DFT results

silicon (Si) (Fd-3m, No. 227), ordered Sn-for-Si substitution (1 per 16 Si sites), neutral Si15Sn cell of symmetry F-43m, in shear on (111) along [11-2], other stresses relaxed
functional: HSE06 on r2SCAN geometries
remark: on a coarse k-mesh that may miss the band edges
E_LUMO − E_HOMO at the r²SCAN σ_max (0 in case of carrier doping by the impurity): 0.00 eV

hafnium oxide (HfO2) (P21/c, No. 14), baddeleyite structure, axes a < b < c, β = 100°, in shear on (110) along [001], other stresses relaxed
functional: r2SCAN
remark: on a coarse k-mesh that may miss the band edges
band gap at the r2SCAN maximum stress: 4.63 eV

germanium (Ge) (Fd-3m, No. 227), ordered Si-for-Ge substitution (1 per 2 Ge sites), neutral GeSi cell of symmetry F-43m, in tension along [111], other stresses relaxed
functional: HSE06 on r2SCAN geometries
remark: on a coarse k-mesh that may miss the band edges
E_LUMO − E_HOMO at the r²SCAN σ_max (0 in case of carrier doping by the impurity): 0.00 eV

the Σ13 (510)[001] symmetric tilt grain boundary in rock-salt MgO
functional: HSE06
remark: from thin grains and few k-points, so it can be tenths of an eV off
calculated Eg: 5.09 eV
highest occupied level relative to the bulk VBM: 0.00 eV
lowest unoccupied level relative to the bulk conduction band minimum: -1.46 eV

AlN (P63mc), ordered alloy with Sc on 1 of 2 Al sites, wurtzite structure, neutral AlScN2 cell of symmetry P3m1, Sc fills whole (0001) planes, in shear on (10-10) along [-12-10], other stresses relaxed
functional: r2SCAN
remark: on a k-mesh that may miss the band edges
calculated Eg at a shear strain of 0% (highest filled to lowest empty state, 0 if the solute contributes carriers): 3.61 eV
calculated Eg at a shear strain of 1.4% (highest filled to lowest empty state, 0 if the solute contributes carriers): 3.61 eV
calculated Eg at a shear strain of 3.5% (highest filled to lowest empty state, 0 if the solute contributes carriers): 3.62 eV
calculated Eg at a shear strain of 7% (highest filled to lowest empty state, 0 if the solute contributes carriers): 3.63 eV
calculated Eg at a shear strain of 10.5% (highest filled to lowest empty state, 0 if the solute contributes carriers): 3.60 eV
calculated Eg at a shear strain of 14% (highest filled to lowest empty state, 0 if the solute contributes carriers): 3.54 eV

Σ43 (335)[1-10] symmetric tilt grain boundary in diamond-cubic C
functional: r2SCAN
remark: from thin grains and few k-points, so it can be tenths of an eV off
calculated Eg: 4.30 eV

gallium arsenide (GaAs) (F-43m, No. 216), cleavage along the (110) plane, cut between atomic planes 2.00 Å apart, with Ga and As outermost on both sides
functional: r2SCAN
remark: on a k-mesh that may miss the band edges
calculated energy gap Eg with the separation across the cleavage plane rigidly increased by 0.15 Å: 0.83 eV
calculated energy gap Eg with the separation across the cleavage plane rigidly increased by 0.3 Å: 0.76 eV
calculated energy gap Eg with the separation across the cleavage plane rigidly increased by 0.45 Å: 0.69 eV
calculated energy gap Eg with the separation across the cleavage plane rigidly increased by 0.6 Å: 0.64 eV
calculated energy gap Eg with the separation across the cleavage plane rigidly increased by 0.67 Å: 0.61 eV
calculated energy gap Eg with the separation across the cleavage plane rigidly increased by 0.8 Å: 0.55 eV